Ta8Nb2Ni (space group C2/m, monoclinic) was studied in r2SCAN, where its average distance from the Ni site to its 8 nearest neighbors equals 2.771 Å.